Calculated properties

[r2SCAN meta-GGA] Sc₄C₂AsS (space group P6̄m2, hexagonal): computed band gap E_g = 0.00 eV
[HSE06 hybrid DFT] LuCuZrS4 (space group Imma): computed band gap E_g = 0.76 eV